Calculated properties

- AuGaTe3 [P-1], (010) surface, 12.8 Å film: r2SCAN VBM depth below vacuum 4.7 eV
- ZrTeSe₄ [C2/m, monoclinic], two-dimensional crystal, 1 monolayer: r2SCAN+rVV10 VBM depth below vacuum 5.8 eV
- avogadrite (potassium fluoborate) [Pnma, orthorhombic], (100) surface, thickness t = 4.3 Å: r2SCAN+rVV10 VBM depth below vacuum 9.3 eV
- lead disulfide (PbS₂), (010) slab, roughly 10 angstroms thick: rMS-RPBEl VBM depth below vacuum 4.1 eV
- Rb₃HCl₂, (11-20) slab, around 9 Å thick, {110} surface in the parent cubic setting: PBEsol VBM depth below vacuum 3.8 eV
- Bi₂Sb₄Se₃Te₆ [Cm, monoclinic], two-dimensional crystal, thickness of 2 layers: HSE12s (remark: doubtful) VBM depth below vacuum 5.3 eV
- (101)-oriented BaCaPb surface [P4/nmm, tetragonal], thickness t = 8.9 Å: TASK VBM depth below vacuum 3.4 eV
- (100)-oriented AgCuIn₂Se₄ surface [I-42m, tetragonal], thickness t = 14.8 Å: HSEsol VBM depth below vacuum 6.2 eV
- (010)-oriented double perovskite La₂NiRuO₆ surface, thickness t = 11.3 Å: HSE06 VBM depth below vacuum 5.4 eV
- (100)-oriented RbClF surface [I4/mmm, tetragonal], thickness t = 7.9 Å: HSE06 VBM depth below vacuum 6.1 eV
- Bi2Te2Se [P21/m], (010) surface, 8.7 Å film: TM (remark: doubtful: the cells may differ in a second way, such as a distortion that only some of them made, so their differences needn't come from the stated change) VBM depth below vacuum 5.3 eV
- (010)-oriented InGa₄PAs₄ surface [Imm2, orthorhombic], thickness t = 4.0 Å: PBEsol+D3 VBM depth below vacuum 5.0 eV
- (11-20)-oriented SnHgS₂ surface [P-3m1, trigonal], thickness t = 5.4 Å: TM VBM depth below vacuum 5.4 eV
- (100)-oriented Cs₂MgCl₄ surface [I4/mmm, tetragonal], thickness t = 5.1 Å: PBEsol VBM depth below vacuum 5.9 eV
- Ca4GeS5 [I4], (100) surface, 4.4 Å film: PBEsol VBM depth below vacuum 4.3 eV
- (010)-oriented CuSnBiTe₃ surface [P2₁/m, monoclinic], thickness t = 8.5 Å: LDA VBM depth below vacuum 5.0 eV
- InSbS₂Se [P2₁/m, monoclinic], two-dimensional crystal, thickness of 2 layers: r2SCAN+D3(BJ)-ATM VBM depth below vacuum 6.0 eV
- (110)-oriented Ag₃TeSe₄ surface [Pmn2₁, orthorhombic], thickness t = 11.0 Å: PBEsol VBM depth below vacuum 5.2 eV
- digallium tetrabromide (GaBr₂), (001) slab, roughly 10 angstroms thick: r2SCAN+rVV10 VBM depth below vacuum 6.9 eV
- (010)-oriented CaH₂PbO₂Br₂ surface [Cm, monoclinic], thickness t = 7.8 Å: HSE06 VBM depth below vacuum 6.6 eV
- Mg₂MnCl₆, neutral Cl-site vacancy (next to 1 Mg and 2 Mn) in a sheet, 27 atoms/cell: HISS VBM depth below vacuum 5.3 eV
- (010)-oriented InGa₃PSb₃ surface [P1, triclinic], thickness t = 6.4 Å: r2SCAN VBM depth below vacuum 4.9 eV
- (010)-oriented Cd₂SeTe surface [Pmc2₁, orthorhombic], thickness t = 7.7 Å: HSE06 VBM depth below vacuum 5.8 eV
- copper(II) tantalate (CuTa₂O₆) [Imm2, orthorhombic], (100) surface, thickness t = 5.7 Å: r2SCAN+D3(BJ)-ATM VBM depth below vacuum 6.6 eV
- (100)-oriented La₂NBi surface [P4/nmm, tetragonal], thickness t = 7.2 Å: BEEF-vdW VBM depth below vacuum 3.2 eV
- aluminium monoxycarbide (Al₂CO) [I-42d, tetragonal], (110) surface, thickness t = 9.4 Å: LDA VBM depth below vacuum 5.2 eV
- (100)-oriented ZnSeF surface [C2, monoclinic], thickness t = 13.6 Å: HSE06 VBM depth below vacuum 6.3 eV
- HfTiSnS₆ [Cm, monoclinic], two-dimensional crystal, thickness of 3 layers: r2SCAN (remark: doubtful) VBM depth below vacuum 6.7 eV
- baria (BaO) [P6₃/mmc, hexagonal], (10-10) surface, thickness t = 15.6 Å: vdW-DF2 VBM depth below vacuum 3.3 eV [experiment: BaO (Fm-3m): ionisation energy 5 eV (photoemission threshold)]
- Ge₈S₃Se₃Te₂ [Cm, monoclinic], two-dimensional crystal, thickness of 2 layers: HISS (remark: doubtful) VBM depth below vacuum 4.8 eV
- LaO2 [Immm], (100) surface, 11.1 Å film: r2SCAN+rVV10 VBM depth below vacuum 3.7 eV
- AgInGeO4 [I-4], (100) surface, 8.1 Å film: HSE06 VBM depth below vacuum 8.1 eV